DFT results

NiAs-type PtSn [#194]; RPBE; electronic density of states near the Fermi level (within about 0.2 eV) 0.375 states/eV per atom; average band velocity magnitude at EF 9.516 10⁵ m/s
ZnSiBi2 [#122]; PBEsol (remark: doubtful); electronic density of states near the Fermi level (within about 0.2 eV) 0.057 states/eV per atom
GeSi13 [#8], (001) plane strained biaxially by -4.5%; PBEsol; unit-cell parameter a 12.20 Å; cell length b 3.683 Å; lattice constant c 11.94 Å; density ρ 2.725 g/cm^3; ⟨dNN⟩ 2.296 Å; shortest bond length from Ge to its first coordination sphere 2.332 Å
Ti4CN3 [C2/m], +2.25% biaxial strain in the (001) plane, other dimensions held; GFN1-xTB (tight binding); strain energy per atom 16.88 meV atom⁻¹; half-trace of the in-plane stress tensor (compression negative) 11.20 GPa
TaRuN2 [P-6]; PBE; unit-cell parameter a 5.168 Å; lattice constant c 5.766 Å; density ρ 11.58 g/cm^3; ⟨dNN⟩ 2.042 Å
LaScO3 [P3m1]; MACE-MPA-0 (machine-learned potential) (remark: doubtful: the cell is unstable against strain in DFT); elastic stiffness constant C11 152.1 GPa; elastic stiffness constant C12 132.8 GPa; elastic stiffness constant C13 62.00 GPa; elastic stiffness constant C33 117.5 GPa; elastic stiffness constant C44 45.19 GPa
BaHg2PAs [P4mm]; LAK; electronic density of states near the Fermi level (within about 0.2 eV) 0.090 states/eV per atom
ordered Sn0.5Ge0.5Pb7 [#115]; TPSS (remark: doubtful: it includes the strain energy of another functional's geometry); formation energy 0.36 eV/atom
Cs2SnCl6 [#225]; MACE-MPA-0+D3(BJ) (machine-learned potential); formation energy -1.79 eV/atom
AlB5N4P2 [#8]; HSE06@PBE; calculated band-gap energy 1.44 eV
Y2SSe2 [#187], +2% (0001) biaxial strain, out-of-plane dimension fixed; GW (G0W0@PBE); calculated band-gap energy 2.15 eV
K2PtC2 [#164], (0001) plane strained biaxially by -1%; PBE; out-of-plane strain ε⊥ for the (0001) orientation 0.063 %
Ti3Mo5N8 [#25], +1.5% uniaxial strain parallel to [001]; r²SCAN+rVV10; electronic density of states near the Fermi level (within about 0.4 eV) 0.311 states/eV per atom
ScAl2N3 [#186]; r2SCAN; low-frequency dielectric constant 10.1
NaLiFe2F6 [Amm2], +2% uniaxial strain along [001]; PBEsol; maximum local spin moment 3.417 μ_B; strain energy per atom 1.072 meV atom⁻¹; uniaxial stress σ (positive in tension) 1.627 GPa
ordered Zr0.25Ti0.75O2 [#65], (010) plane strained biaxially by -2.4%; PBE; average volume per atom 10.8 Å³ per atom
GaBNAs [#187], under an applied pressure of 0.5 GPa; r²SCAN+D3(BJ); average volume per atom 17.1 Å³ per atom
ordered PbS0.6Se0.4 [#44]; MACE-MPA-0 (machine-learned potential); average volume per atom 28.5 Å³ per atom
InTe, freestanding sheet, under an in-plane biaxial strain of +2%; PBE; valence band maximum below the vacuum level 5.35 eV
TaPbSe2 [P-6m2], at 2 GPa; PBE; electronic density of states near the Fermi level (within about 0.2 eV) 0.424 states/eV per atom; average band velocity magnitude at EF 4.941 10⁵ m/s
Mg2CdAsP [Pmm2], -3.6% uniaxial strain along [010]; PBEsol; strain energy per atom 8.131 meV atom⁻¹; uniaxial stress σ (positive in tension) -3.637 GPa
Nb3V2CN4 [#38], (010) plane strained biaxially by +3%; r2SCAN; average volume per atom 10.5 Å³ per atom
TiV3O6 [#146], (0001) plane strained biaxially by -0.5%; r2SCAN (remark: doubtful: it includes the strain energy of another functional's geometry); strain energy per atom 4.498 meV atom⁻¹
YSc2Ga3N6 [#12]; MS2 (remark: doubtful: it includes the strain energy of another functional's geometry); formation energy -0.89 eV/atom
Cs2ClBr [P4/mmm], +1.2% biaxial strain in the (001) plane; PET-OMAD-S (machine-learned potential) (remark: without LO-TO splitting); maximum zone-center phonon frequency (no LO-TO splitting) 116 cm-1
L1₀-ordered AuAg, +3% uniaxial deformation along [100], cell otherwise fixed; MACE-MPA-0 (machine-learned potential); frequency of the lowest Γ-point optical mode (negative values denote imaginary frequencies) 79.83 cm-1
Al2O3 [R3m], +2.4% uniaxial strain along [0001]; GLLB-SC; hole conductivity effective mass (directional harmonic mean) 0.919 m0
AlB2N2As [#8]; rVV10; density ρ 2.892 g/cm^3; ⟨dNN⟩ 1.618 Å; unit-cell parameter a 5.341 Å; cell length b 7.423 Å; lattice constant c 4.953 Å; conventional-cell β 117.6 degrees
BaSrNbZrO6 [Pmmm]; SevenNet-0 (machine-learned potential); frequency of the lowest Γ-point optical mode (negative values denote imaginary frequencies) -30.70 cm-1
TiNiGe2 [#31]; PBE; electronic density of states near the Fermi level (within about 0.2 eV) 0.494 states/eV per atom
ZnGeN2 [#14]; PET-OMat-S (machine-learned potential); energy per atom referenced to the Pna21 structure 69.98 meV atom⁻¹
CdAs [#225]; PBE; density ρ 6.866 g/cm^3; ⟨dNN⟩ 2.830 Å; unit-cell parameter a 5.659 Å; d_min(Cd–any atom) 2.830 Å [measured: CdAs (orthorhombic, Pbca): density 6.63 g/cm³]